Simulation summary

Crystal & Functional & Remark & Result \\
\hline
gas-phase formation of GaH2(CH3) and CH4 from GaH(CH3)2 and H2 by protonolysis & ωB97M-V//ωB97X-D3(BJ) & - & ΔrH(298 K) -25.4 kJ mol⁻¹; reaction Gibbs energy ΔrG at 100 °C and 1 bar -30.7 kJ mol⁻¹; reaction Gibbs energy ΔrG at 200 °C and 1 bar -31.9 kJ mol⁻¹; reaction Gibbs energy ΔrG at 300 °C and 1 bar -32.9 kJ mol⁻¹; reaction Gibbs energy ΔrG at 400 °C and 1 bar -33.5 kJ mol⁻¹ \\
gas-phase abstraction Ti(CH3CH(CH3)O)4 + H → Ti(CH3CH(CH2)O)(CH3CH(CH3)O)3 + H2 & PBE0-D3(BJ)//ωB97X-D3(BJ) & the same calculation in ωB97M-V missed its lab check on transition metals' reaction enthalpies & ΔrH(298 K) 0.3 kJ mol⁻¹ \\
gas-phase formation of W(OOH)Cl4 and HCl from WCl5 and H2O2 by protonolysis & PBE0-D3(BJ)//ωB97X-D3(BJ) & the same calculation in ωB97M-V missed its lab check on transition metals' reaction enthalpies; strong spin-orbit coupling is left out & ΔrH(298 K) -18.4 kJ mol⁻¹ \\
gas-phase silylation Ru(C2H5)Cp(CO)2 + SiH2Cl2 → Ru(SiHCl2)Cp(CO)2 + C2H6 & ωB97M-V//ωB97X-D3(BJ) & not checked against measurements & ΔrH(298 K) -156.8 kJ mol⁻¹; reaction Gibbs energy ΔrG at 100 °C and 1 bar -146.6 kJ mol⁻¹; reaction Gibbs energy ΔrG at 200 °C and 1 bar -143.2 kJ mol⁻¹; reaction Gibbs energy ΔrG at 300 °C and 1 bar -139.7 kJ mol⁻¹; reaction Gibbs energy ΔrG at 400 °C and 1 bar -136.0 kJ mol⁻¹ \\